Computed values

Rb3UF7 in Cm by r2SCAN+U shifted to the HSE06 gap → static index of refraction (electronic only) 1.44, ion-clamped dielectric constant 2.06, real part of the complex refractive index at 589 nm 1.45, long-wavelength Δn 0.007, birefringence (λ = 589 nm) 0.008, Abbe no. 77; vs measured: Rb3UF7 (phase not stated): refractive index 1.438
Tl3YBi2Se6 in C2/m by r2SCAN+rVV10 shifted to the HSE06 gap → static index of refraction (electronic only) 3.47, ion-clamped dielectric constant 12.0, real part of the complex refractive index at 589 nm 4.55, long-wavelength Δn 0.072, birefringence (λ = 589 nm) 0.227, direct absorption onset at α = 1 μm⁻¹ 1.86 eV
Tl3LaNp2Te6 in C2/m by r2SCAN+rVV10 shifted to the HSE06 gap → static index of refraction (electronic only) 2.98, ion-clamped dielectric constant 8.86, real part of the complex refractive index at 589 nm 3.72, long-wavelength Δn 0.145, birefringence (λ = 589 nm) 0.748, direct absorption onset at α = 1 μm⁻¹ 1.99 eV
Fr2ZnGe in Cmcm by r2SCAN shifted to the HSE06 gap → static index of refraction (electronic only) 3.23, ion-clamped dielectric constant 10.5, real part of the complex refractive index at 589 nm 3.68, long-wavelength Δn 0.581, birefringence (λ = 589 nm) 0.813, direct absorption onset at α = 1 μm⁻¹ 0.97 eV
monoclinic Br8MgPbSn2 in P2/m, monoclinic by r2SCAN shifted to the HSE06 gap + spin-orbit coupling → static index of refraction (electronic only) 2.24, ion-clamped dielectric constant 5.02, real part of the complex refractive index at 589 nm 2.41, long-wavelength Δn 0.030, birefringence (λ = 589 nm) 0.009, direct absorption onset at α = 1 μm⁻¹ 2.72 eV
monoclinic Cu2O5Se in C2/m, monoclinic by r2SCAN shifted to the HSE06 gap → static index of refraction (electronic only) 1.98, ion-clamped dielectric constant 3.91, real part of the complex refractive index at 589 nm 2.07, long-wavelength Δn 0.117, birefringence (λ = 589 nm) 0.140, Abbe no. 13
triclinic Br8Li2PbPu in P-1, triclinic by r2SCAN+rVV10 shifted to the HSE06 gap → static index of refraction (electronic only) 2.04, ion-clamped dielectric constant 4.17, real part of the complex refractive index at 589 nm 2.04, long-wavelength Δn 0.127, birefringence (λ = 589 nm) 0.223, direct absorption onset at α = 1 μm⁻¹ 1.66 eV
monoclinic C5H4CuN2O4 in P21/c, monoclinic by r2SCAN+rVV10 shifted to the HSE06 gap → static index of refraction (electronic only) 1.68, ion-clamped dielectric constant 2.83, real part of the complex refractive index at 589 nm 1.71, long-wavelength Δn 0.247, birefringence (λ = 589 nm) 0.274, Abbe no. 34